Computed values

Calculations on P_Si in Bi2O9Si3 (space group P63/m) with r2SCAN with HSE06 band edges yield a unpaired electrons (charge +1) of 0.00, a unpaired electrons (charge 0) of 1 and a unpaired electrons (charge -1) of 0.00.